Computed values

aluminum(111) on rock salt-structured lithium fluoride (110) by r2SCAN+rVV10 => interface spacing 2.34 Å
R-3m B6As(0001) on Fm-3m CaTe(100), fit 2 by r2SCAN+rVV10 => interface separation energy 0.919 J/m², closest atomic contact across the interface 2.33 Å, dipole potential step across the interface 1.94 eV
R-3m Bi2Se3(0001) on P63/mmc Li3As(0001) by r2SCAN+rVV10 with HSE06 band edges => barrier height for holes going from Bi$_{2}$Se$_{3}$ to Li$_{3}$As -0.748 eV, barrier height for electrons going from Li$_{3}$As to Bi$_{2}$Se$_{3}$ -1.61 eV
Pd$_{3}$B(110) covered by lithium(100) by r2SCAN+rVV10 => interface separation energy 2.75 J/m², closest atomic contact across the interface 2.27 Å, ΔΦ (Li relative to Pd$_{3}$B) -1.84 eV
Fm-3m Pt(111) on Cmcm Nb2B3(010) by r2SCAN+rVV10 => interface separation energy 5.30 J/m², closest atomic contact across the interface 2.49 Å, ΔΦ (Pt relative to Nb$_{2}$B$_{3}$) 1.69 eV
Im-3m Ta(110) on Cmcm Sr2Ta2O7(010) by r2SCAN+rVV10 with HSE06 band edges (remark: this method failed a lab check: a barrier's change between two metals on one substrate) => electron injection barrier -0.153 eV, hole injection barrier 4.51 eV
strontium disulfide (112) on top of monoclinic alumina(100) by r2SCAN+rVV10 with HSE06 band edges => barrier height for holes going from SrS$_{2}$ to Al$_{2}$O$_{3}$ 3.06 eV, barrier height for electrons going from Al$_{2}$O$_{3}$ to SrS$_{2}$ -1.21 eV
SrNbO$_{3}$(100) covered by PtSn(10$\bar{1}$0) by r2SCAN+rVV10 => interface separation energy 1.65 J/m², closest atomic contact across the interface 3.01 Å, ΔΦ (PtSn relative to SrNbO$_{3}$) 1.65 eV
G-phase Ni$_{16}$Sc$_{6}$Ge$_{7}$ by r²SCAN => volume 13 Å3/atom
yttrium arsenide contact to zinc sulfide (110) by r2SCAN with HSE06 band edges (remark: this method failed a lab check: a barrier's change between two contacts on one III–V crystal; this method failed a lab check: a barrier's change between two nitrides or other such compounds on Si or Ge) => electron injection barrier 1.26 eV, hole injection barrier 2.10 eV
PtTe2 on WSSe by r2SCAN+rVV10 with HSE06 band edges => barrier height for electrons going from WSSe to PtTe$_{2}$ -0.579 eV
strontium fluoride (110) on top of ScAl$_{3}$N$_{4}$(010) [wurtzite (11-20)] by r2SCAN+rVV10 with HSE06 band edges => barrier height for holes going from SrF$_{2}$ to ScAl$_{3}$N$_{4}$ -4.01 eV, barrier height for electrons going from ScAl$_{3}$N$_{4}$ to SrF$_{2}$ 0.0191 eV
lanthanum lutetium oxide (100) covered by MgAg(110) by r2SCAN+rVV10 => closest atomic contact across the interface 2.03 Å, dipole potential step across the interface 1.80 eV
silver copper sulfide (010) on top of cubic carbon(100) by r2SCAN+rVV10 with HSE06 band edges => barrier height for holes going from AgCuS to C 0.467 eV, barrier height for electrons going from C to AgCuS -3.71 eV
iron(100) covered by vanadium nitride (100) by r2SCAN+rVV10 => closest atomic contact across the interface 1.92 Å, ΔΦ (VN relative to Fe) -0.0676 eV
P63/mmc Pt2Si3(10-10) on I4/mmm Pt2Si(100) by r2SCAN+rVV10 => interface separation energy 2.50 J/m², closest atomic contact across the interface 2.31 Å, ΔΦ (Pt$_{2}$Si$_{3}$ relative to Pt$_{2}$Si) -0.348 eV
aluminum fluoride (10$\bar{1}$4) covered by gallium arsenide (110) by r2SCAN+rVV10 => interface separation energy 0.568 J/m², closest atomic contact across the interface 2.06 Å, dipole potential step across the interface -1.57 eV
Im-3m Ta(100) on I4/mmm WSi2(001) by r2SCAN+rVV10 => interface separation energy 5.21 J/m², closest atomic contact across the interface 2.69 Å, ΔΦ (Ta relative to WSi$_{2}$) -0.345 eV
strontium titanate (110) covered by Ba$_{2}$ZnO$_{3}$(001), coincidence cell 2 by r2SCAN+rVV10 => interface separation energy 1.26 J/m², closest atomic contact across the interface 1.81 Å, dipole potential step across the interface -1.51 eV
rhombohedral Sr$_{3}$(AsO$_{4}$)$_{2}$ (strontium arsenate) in #166 by r²SCAN => electronic contribution to the dielectric constant from r2SCAN 3.15
zinc tin arsenide (101) covered by tin(101) by r2SCAN+rVV10 (remark: this method failed a lab check: work of separation) => interface separation energy 0.788 J/m²
Zr$_{5}$Si$_{3}$(10$\bar{1}$0) covered by platinum(110) by r2SCAN+rVV10 => interface separation energy 5.83 J/m², closest atomic contact across the interface 2.34 Å, ΔΦ (Pt relative to Zr$_{5}$Si$_{3}$) 1.69 eV
barium selenide (100) on top of Ca$_{3}$VN$_{3}$(100) by r2SCAN+rVV10 with HSE06 band edges => barrier height for holes going from BaSe to Ca$_{3}$VN$_{3}$ -1.49 eV, barrier height for electrons going from Ca$_{3}$VN$_{3}$ to BaSe -0.729 eV
orthorhombic Cd$_{4}$OS$_{3}$(100) slab in #31 by r²SCAN => specific surface energy 0.5 J/m²
beryllium contact to aluminum phosphide (110) by r2SCAN with HSE06 band edges (remark: this method failed a lab check: a barrier's change between two contacts on one III–V crystal; this method failed a lab check: a barrier's change between two nitrides or other such compounds on Si or Ge) => electron injection barrier 0.553 eV, hole injection barrier 1.70 eV
In$_{x}$Ga$_{1-x}$As (x = 0.125)/Al$_{0.375}$Ga$_{0.625}$As$_{0.75}$P$_{0.25}$ heterojunction, strained to GaAs (001) by HSE06 + SOC => barrier height for electrons going from In$_{0.125}$Ga$_{0.875}$As to Al$_{0.375}$Ga$_{0.625}$As$_{0.75}$P$_{0.25}$ 0.443 eV, barrier height for holes going from In$_{0.125}$Ga$_{0.875}$As to Al$_{0.375}$Ga$_{0.625}$As$_{0.75}$P$_{0.25}$ 0.346 eV, calculated E$_{g}$(In$_{0.125}$Ga$_{0.875}$As) 1.09 eV, calculated E$_{g}$(Al$_{0.375}$Ga$_{0.625}$As$_{0.75}$P$_{0.25}$) 1.88 eV
hexagonal silicon nitride (10$\bar{1}$0) covered by aluminum(110), coincidence cell 2 by r2SCAN+rVV10 => closest atomic contact across the interface 2.03 Å, dipole potential step across the interface -0.282 eV
titanium nitride bromide/molybdenum disulfide van der Waals heterostructure by r2SCAN+rVV10 with HSE06 band edges => barrier height for electrons going from MoS$_{2}$ to TiNBr -1.21 eV
In0.9375Al0.0625As0.875Sb0.125/In0.3125Al0.375Ga0.3125As0.5Sb0.5 on GaSb(001) by HSE06 + SOC => barrier height for electrons going from In$_{0.9375}$Al$_{0.0625}$As$_{0.875}$Sb$_{0.125}$ to In$_{0.3125}$Al$_{0.375}$Ga$_{0.3125}$As$_{0.5}$Sb$_{0.5}$ 0.678 eV, barrier height for holes going from In$_{0.9375}$Al$_{0.0625}$As$_{0.875}$Sb$_{0.125}$ to In$_{0.3125}$Al$_{0.375}$Ga$_{0.3125}$As$_{0.5}$Sb$_{0.5}$ -0.130 eV, calculated E$_{g}$(In$_{0.9375}$Al$_{0.0625}$As$_{0.875}$Sb$_{0.125}$) 0.250 eV, calculated E$_{g}$(In$_{0.3125}$Al$_{0.375}$Ga$_{0.3125}$As$_{0.5}$Sb$_{0.5}$) 0.799 eV
indium phosphide (110) covered by arsenic trisulfide (010) by r2SCAN+rVV10 => interface separation energy 0.383 J/m², closest atomic contact across the interface 2.89 Å, dipole potential step across the interface -0.314 eV
β-Al$_{x}$In$_{1-x}$GaO$_{3}$ (x = 0.75)/β-AlIn$_{x}$Ga$_{1-x}$O$_{3}$ (x = 0.5) heterojunction, strained to β-AlIn$_{0.5}$Ga$_{0.5}$O$_{3}$ (010) by a dielectric-dependent hybrid + SOC (remark: this method failed a lab check: barrier for holes) => barrier height for holes going from β-Al$_{0.75}$In$_{0.25}$GaO$_{3}$ to β-AlIn$_{0.5}$Ga$_{0.5}$O$_{3}$ 0.109 eV
I4/mmm TiAl3(001) on Cmc21 SrBi2Ta2O9(100) by r2SCAN+rVV10 => closest atomic contact across the interface 1.77 Å, dipole potential step across the interface 1.57 eV